MnSnF6 (P312) / r2SCAN+U / mean atomic spin moment of manganese including its induced spin density: 5 μ_B
FeGeF4 (Pmn2_1, No. 31) / r2SCAN+U / mean atomic spin moment of iron including its induced spin density: 4 μ_B
rubidium gadolinium manganese telluride RbGdMnTe3 (Cmcm, No. 63) / r²SCAN / mean atomic spin moment of gadolinium including its induced spin density: 6.99 μ_B / mean atomic spin moment of manganese including its induced spin density: 4.85 μ_B
calcium chromium molybdenum oxide Ca2CrMoO6 (P2_1/c, No. 14) / r2SCAN+U / mean atomic spin moment of chromium including its induced spin density: 3 μ_B / mean atomic spin moment of molybdenum including its induced spin density: 1 μ_B
CuCr3(PO4)4 (Pm, No. 6) / r2SCAN+U / mean atomic spin moment of copper including its induced spin density: 1 μ_B
rubidium barium nickel fluoride RbBa2Ni2F11 (I4/mmm, No. 139) / r2SCAN+U / mean atomic spin moment of nickel including its induced spin density: 1 μ_B
potassium thallium nickel fluoride KTl2Ni2F7 (I4/mmm, No. 139) / r2SCAN+U / mean atomic spin moment of nickel including its induced spin density: 2 μ_B
NaGdS2 (R-3m) / r²SCAN / mean atomic spin moment of gadolinium including its induced spin density: 7 μ_B
NbMn4P2 (P42/mnm) / r²SCAN (remark: With all its spins parallel, the crystal lies 71 meV per spin above this order in r2SCAN, which is far less than in the model. So its spins don't follow the model, and none of these values can be relied on) / mean atomic spin moment of manganese including its induced spin density: 2.12 μ_B
barium ruthenium nitride Ba2RuN3 (Cmce, No. 64) / r²SCAN / mean atomic spin moment of ruthenium including its induced spin density: 0.71 μ_B
sodium manganese chromium chloride NaMnCrCl6 (P-31c, No. 163) / r2SCAN+U / mean atomic spin moment of manganese including its induced spin density: 5 μ_B / mean atomic spin moment of chromium including its induced spin density: 3 μ_B
strontium rhodium ruthenium oxide Sr2RhRuO8 (P1, No. 1) / r²SCAN (remark: With all its spins parallel, the crystal lies 93 meV per spin above this order in r2SCAN, which is far more than in the model. So its spins don't follow the model, and none of these values can be relied on) / mean atomic spin moment of rhodium including its induced spin density: 2.11 μ_B / mean atomic spin moment of ruthenium including its induced spin density: 0.52 μ_B
Rb4CuSi2O7 (P-1, No. 2) / r2SCAN+U / mean atomic spin moment of copper including its induced spin density: 1 μ_B
Na2Mn2(C2O4)(SO3)2·2H2O (C2/c, No. 15) / r2SCAN+U+rVV10 / mean atomic spin moment of manganese including its induced spin density: 5 μ_B
MnSnGe2Br8 (P-1) / r2SCAN+U+rVV10 / mean atomic spin moment of manganese including its induced spin density: 5 μ_B
scheelite-type CsRuO4 / r²SCAN / mean atomic spin moment of ruthenium including its induced spin density: 1 μ_B
rubidium iron chloride Rb3Fe2Cl9 (P-3m1, No. 164) / r2SCAN+U+rVV10 / mean atomic spin moment of iron including its induced spin density: 5 μ_B
silver zirconium fluoride Ag3ZrF8 (Pm-3m, No. 221) / r²SCAN / mean atomic spin moment of silver including its induced spin density: 0.33 μ_B
CoGe2F6 (C2/c, No. 15) / r2SCAN+U / mean atomic spin moment of cobalt including its induced spin density: 3 μ_B
Sr3Mn2RuO9 (P-3m1) / r²SCAN / mean atomic spin moment of manganese including its induced spin density: 3.31 μ_B / mean atomic spin moment of ruthenium including its induced spin density: 2.64 μ_B
MnInBrCl2 (P21/m) / r2SCAN+U+rVV10 / mean atomic spin moment of manganese including its induced spin density: 5 μ_B
CsRb2VCl6 (P21/m) / r2SCAN+U+rVV10 / mean atomic spin moment of vanadium including its induced spin density: 2 μ_B
NiTiTeO6 (P-31c, No. 163) / r2SCAN+U / mean atomic spin moment of nickel including its induced spin density: 2 μ_B
intermetallic La8CoPdPt2 (P2/m, No. 10) / r²SCAN / mean atomic spin moment of cobalt including its induced spin density: 0.64 μ_B
V2SiO5 (Fddd, No. 70) / r2SCAN+U / mean atomic spin moment of vanadium including its induced spin density: 2 μ_B
gadolinium yttrium oxide GdYO2 (P6_3/mmc, No. 194) / r²SCAN / mean atomic spin moment of gadolinium including its induced spin density: 7.23 μ_B
sodium cobalt platinum oxide Na2CoPt2O6 (C2/m, No. 12) / r2SCAN+U / mean atomic spin moment of cobalt including its induced spin density: 3 μ_B
La4FeSb2Se10 (Pbcm) / r2SCAN+rVV10 / mean atomic spin moment of iron including its induced spin density: 4 μ_B
intermetallic HfTiGa2 (I4_1md, No. 109) / r²SCAN (remark: With all its spins parallel, the crystal lies 10 meV per spin above this order in r2SCAN, which is far less than in the model. So its spins don't follow the model, and none of these values can be relied on) / mean atomic spin moment of titanium including its induced spin density: 0.54 μ_B
silver iron aluminum oxide Ag2FeAlO4 (P-3m1, No. 164) / r2SCAN+U / mean atomic spin moment of iron including its induced spin density: 5 μ_B
zinc manganese chromium sulfide ZnMnCr4S8 (F-43m, No. 216) / r²SCAN / mean atomic spin moment of manganese including its induced spin density: 5 μ_B / mean atomic spin moment of chromium including its induced spin density: 3 μ_B
IrH2F6 (P2_1/c, No. 14) / r2SCAN+rVV10 / mean atomic spin moment of iridium including its induced spin density: 1 μ_B